Computed values

We ran PET-OMAD-S+D3(BJ) (machine-learned potential) on orthorhombic In3Al2As2Bi3 [Imm2] and found that its atomic volume is 30 Å^3/atom.
We ran PBEsol on rhombohedral PdNiO2 [R-3m] ((0001) plane strained biaxially by +1%) (remark: without LO-TO splitting) and found that its top zone-centre optical mode is 624 cm^-1.